Computed values

compound  space group  system  method  result
LiSrAs  P-6m2  -  GW (G0W0@PBEsol)  calculated band-gap energy 1.17 eV
CaLa2Zn  P4/mmm  +1.6% biaxial strain in the (100) plane  PET-OMat-S (machine-learned potential)  atomic volume 34.4 Å³ per atom
Co5Pd intermetallic  P-3m1  -  LAK  density of states within about 0.2 eV of the Fermi energy 0.701 states/eV per atom; spin polarization around the Fermi energy -64.03 %; maximum local spin moment 2.036 μ_B
hafnium tungsten nitride (HfWN)  P31m  -  r2SCAN+rVV10  atomic volume 13.4 Å³ per atom